Simulation summary

compound; space group; functional; result
ZnAu2O4; I41/amd; HSE06; theoretical energy gap 2.49 eV
(041) Li2BaIr surface; Cmcm; r2SCAN+rVV10; surface energy γ 0.47 J/m²
LiInSi2N4; I-42m; r2SCAN; magnetization M 0.00 μB per atom
Fe2Co3; I4/mmm; phonons alone in PBEsol, with the spins held in order, at 300 K; "intrinsic (phonon-limited) resistivity ρ at room temperature 2.48 μΩ cm; phonon-limited electron MFP at room temperature 60.5 nm"
DyScSe3; Pnma; r2SCAN+rVV10; heat of formation -2.07 eV atom⁻¹
CsKHgGe; Pbcm; HSE06; theoretical Eg^dir 0.72 eV
Sr3PbHf4Ge4O20; C2; r2SCAN; magnetization M 0.00 μB per atom
Si2O3; R-3c; r2SCAN; magnetization M 0.00 μB per atom